Computed values

Within optPBE-vdW, Zr3MoHf2Ta2C4N4 in C2/m is found to have a density of states N(E) averaged over approximately EF ± 0.4 eV of 0.321 states/eV per atom.